1. amorphous InGaZnO4 (cooled at 3 K/ps), O atom (bonded to 1 In, 1 Ga and 2 Zn; to 1 Ga and 2 Zn without the defect; 3.91 Å from the defect) at interstitial H (charge -1; as H on metal; nearest metals Zn at 1.7 Å, Ga at 1.8 Å, Ga at 3.0 Å, Zn at 3.3 Å and Ga at 3.3 Å): r²SCAN (remark: not checked against measurements; a learned potential made the glass; usually not the lowest form at this charge; includes a lasting rearrangement of the glass; without the cell's charged background, about 0.2 eV higher per unit of positive charge; with the core hole its sign may differ) O 1s XPS binding energy shift (initial-state approximation) referenced to the mean of all O sites in the defect-free film -0.30 eV, defect-induced initial-state shift in the O 1s binding energy of the same atom -0.03 eV